DFT results

With PET-OMat-S+D3(BJ) (machine-learned potential), we obtain for trigonal Ca2I6Pb in P-31m a second-order elastic constant C44 of 6.00 GPa and a Poisson's ratio νH in the Hill approximation of 0.276.
With GGA-PBEsol, we obtain for trigonal Bi2In4NP in P3m1 (pressure: 8 GPa) (remark: doubtful) an electronic density of states near the Fermi level (within about 0.2 eV) of 0.370 states/eV per atom.
Calculations on orthorhombic BiS5SbSn2 in Cmc2_1 (at the lattice parameters of Sn2BiSbSe5) with SCAN yield a theoretical bandgap energy of 0.45 eV.
Calculations on monoclinic Au3Co2Cu5Fe2 in Cm with PET-OMat-S (machine-learned potential) yield an atomic volume of 13.4 A^3/atom.
With PET-OMat-S (machine-learned potential), we obtain for tetragonal CoCuPt2 in P4/mmm a formation energy per atom of -0.13 eV/atom.
Calculations on ScZrFeGe2 in C2/m with GGA-PBEsol yield an atomic volume of 16.5 A^3/atom.
Calculations on orthorhombic Fe4MnPt3 in Pmm2 with GGA-PBEsol (remark: not the ground state; doubtful) yield an electronic density of states near the Fermi level (within about 0.2 eV) of 1.038 states/eV per atom, a near-EF spin polarization of -27.45 % and a maximum spin magnetic moment on a single atom of 2.819 μ_B.
With SevenNet-l3i5 (machine-learned potential), we obtain for SrMnSn3 in Pm-3m (remark: not the ground state) an isotropic shear modulus μ (Hill approximation) of 6.48 GPa, an isotropic Young's modulus in the Voigt–Reuss–Hill (VRH) scheme of 18.65 GPa, a highest Gamma-point phonon wavenumber of the calculated cell of 205.7 cm^-1 and a Poisson's ratio νH in the Hill approximation of 0.438.
With MACE-MPA-0 (machine-learned potential), we obtain for LaLuO3 in P3m1 a formation energy per atom of -3.62 eV/atom.
Calculations on crystalline borazine (BH2N) (pressure: 1 GPa) with r2SCAN+D4 yield an orientationally averaged effective hole mass (harmonic average) of 5.586 m0.
With r²SCAN, we obtain for orthorhombic LaLuMgO4 in Aem2 a maximum distance from Mg to its first-shell neighbors of 2.062 Å.
Calculations on YRu3Ni2 in P6/mmm (on the lattice of YFe3Ni2) with r²SCAN yield a magnetic moment per atom of 0.00 μB/atom.